- BeZnSe2 in Pmc21, (010) surface, 6.6 Å film: r2SCAN+D3(BJ) electron affinity 2.87 eV